DFT results

[vdW-DF3-opt2] Ti6CuGa2 (P-62m), (10-10) surface, 6.3 Å film: vacuum work function = 4.35 eV
[PBEsol+DMFT] Ti2Mo5 (R-3m), (0001) surface, 12.7 Å film: maximum PM-phase persistent d-shell moment = 0.155 μB, largest equal-time local magnetic moment of any d shell = 1.806 μB, quasiparticle mass renormalisation = 1.138
[SOGGA] LiCu2AgCl4 (I-4): spectral reflectance at 589 nm = 13.19 %, refractive index at 589 nm = 2.129, imaginary refractive index (589 nm) = 0.140, refractive index at 193 nm = 2.244, imaginary refractive index (193 nm) = 0.816
[LDA (VWN)] MnSi2 (#139), (001)-oriented surface, film thickness 3.7 Å (remark: doubtful: it includes the strain energy of another functional's geometry): γ_surf = 2.52 J/m²
[PBEsol] BaSrTl2I6 (#146): calculated band gap = 3.31 eV
[HSE06] CrIr (#187), Rh atom occupying an Ir lattice site, substituted fraction x = 1/18: substitution energy E_sub = 0.24 eV
[r2SCAN] GeSnC3 (#44): formation enthalpy = 1.07 eV/atom
[r2SCAN+D3(BJ)] 1T-ZrTe2, Sb atom occupying a Zr lattice site, substituted fraction x = 1/9: density of states N(E) averaged over approximately E_F ± 0.4 eV = 0.261 states/eV per atom
[HSE06] Hf4ZrSe8Te2, ultrathin sheet: EA = 4.82 eV
[PET-OMAD-S (machine-learned potential)] Zr2Si (#189), (10-10)-oriented surface, film thickness 19.0 Å: γ_surf = 1.87 J/m²
[r2SCAN] double perovskite Bi2MnNiO6 (#14), neutral F in an interstitial position, cell size N_atoms = 40: calculated width of the largest electronic gap close to E_F = 1.102 eV, calculated energy of the lowest unoccupied state relative to the highest occupied state = 0.067 eV
[r2SCAN] Zr3Pt2AuAl3 (P-62m): volume per atom = 18.0 Å³/atom
[r2SCAN] TaWC (#164), neutral C vacancy (next to 6 W), 48-site supercell, all Δμ = 0 relative to the elemental phases: energy of formation = 0.47 eV
[r2SCAN] PbSn2SSe2 (I4/mmm), neutral Se vacancy, 30-atom cell, from the pure elements (remark: doubtful: the cells may differ in a second way, such as a distortion that only some of them made, so their differences needn't come from the stated change): energy of formation = 2.10 eV
[PBEsol] Ta3Mo5 (#107): frequency of the lowest Γ-point optical mode (negative values denote imaginary frequencies) = 131.5 cm^-1
[r2SCAN] ordered In0.75Ga0.25Sb (#5), neutral Sb self-interstitial, cell size N_atoms = 24 (remark: doubtful: a label or description may not fit the structure that was computed): density of states N(E) averaged over approximately E_F ± 0.4 eV = 0.397 states/eV per atom
[rev-vdW-DF2] SrCu3Ge2 (P63/mmc), Li substituting for Cu (7-fold site), 1 in 18: density of states N(E) averaged over approximately E_F ± 0.4 eV = 0.383 states/eV per atom
[r2SCAN] Nb4W5 (I4/mmm): density of states N(E) averaged over approximately E_F ± 0.2 eV = 0.573 states/eV per atom
[PBEsol] Mn2FePtNi2 (#99), (110)-oriented surface, film thickness 7.7 Å: vacuum work function = 4.70 eV
[LDA] Hf3Co2Li3 (#189): density of states N(E) averaged over approximately E_F ± 0.4 eV = 0.743 states/eV per atom
[HSE06] Zr2MnCu (#123), (110)-oriented surface, film thickness 9.0 Å: vacuum work function = 3.97 eV
[r2SCAN+SOC] Zr8Cu (#139), (100)-oriented surface, film thickness 18.9 Å: vacuum work function = 3.39 eV
[LDA] Y3Sn7 (Cmmm), neutral Sn vacancy (site 2 of 4), 30-atom cell: density of states N(E) averaged over approximately E_F ± 0.4 eV = 0.468 states/eV per atom
[WC] Cd3SSeTe (#44), (100)-oriented surface, film thickness 8.7 Å (remark: doubtful: it includes the strain energy of another functional's geometry): γ_surf = 0.30 J/m²
[PBEsol] Sc2NiAg (P4/mmm), (110) surface, 4.5 Å film: γ_surf = 1.25 J/m²
[BLYP] Zr2TiNi9 (P4/mmm), neutral Zr vacancy, 48-atom cell (remark: doubtful: the average over energy may be far from the value at the Fermi level itself, and can even change the other way): density of states N(E) averaged over approximately E_F ± 0.4 eV = 0.602 states/eV per atom
[HSE06] HfTiV2O8, (100)-oriented film, thickness: approx. 10 Å, indexing: ordered cell, substitution: Se for outermost O: density of states N(E) averaged over approximately E_F ± 0.2 eV = 0.082 states/eV per atom, DOS spin polarization near E_F = 67.13 %, largest local spin magnetic moment μ_spin = 1.259 μB
[PBEsol] Ag7Cu3 (#99): volume per atom = 15.1 Å³/atom
[AM05] RhSn2 (#140), Sc atom occupying a Rh lattice site, substituted fraction x = 1/8: density of states N(E) averaged over approximately E_F ± 0.4 eV = 0.450 states/eV per atom
[PBEsol] InGa7 (I4/mmm): elastic stiffness c33 = 69.43 GPa, elastic stiffness c44 = 8.00 GPa, maximum zone-centre vibrational frequency of the computational cell = 176.5 cm^-1, ν_VRH = 0.412, aggregate compressional wave velocity V_P = 3.275 km s⁻¹, transverse wave speed c_T in a polycrystalline solid = 1.269 km s⁻¹
[HSE06] CsAgCl2 (Cmcm), (001) surface, 5.5 Å film: calculated direct gap E_g,dir = 4.266 eV
[HSE06] MnFeCo2 (#119), neutral Mn vacancy, 32-site supercell, all Δμ = 0 relative to the elemental phases (remark: doubtful: it includes the strain energy of another functional's geometry): energy of formation = 0.71 eV